## orthorhombic Cd2 Pb1 Zr4 (Cmmm, no. 65)
DFT (r2SCAN) results
net magnetic moment: 0.0 μB per atom

## Bi2FeAlO6 (P21/c)
r2SCAN+U results
net magnetic moment: 0.0 μB per atom